Calculated properties

## Cd2SiGePSbAs2 in P1
DFT-LDA results
remark: doubtful: it includes the strain energy of another functional's geometry
excess enthalpy over a mechanical mixture of C2 Cd$_2$Si$_2$PSbAs$_2$ and C2 Cd$_2$Ge$_2$PSbAs$_2$: 0.014 meV atom⁻¹